DFT results

ωB97M-V/SMD//B3LYP-D4 with no outer waters predicts that [Ti(H2PO4)(H2O)5]²⁺(aq) (octahedral, doublet, ligand bound by 1 phosphoryl O, protonated at phosphoryl O ×2; ligand, in any protonation state: phosphate) has an IAO partial charge of Ti of 1.48 e, a H2PO4 ligand charge (IAO) of -0.53 e, a mean net charge per inner-sphere water molecule in the intrinsic atomic orbital basis of 0.21 e, a maximum hydrogen IAO charge of 0.452 e and an electron spin population at the titanium centre of 0.99.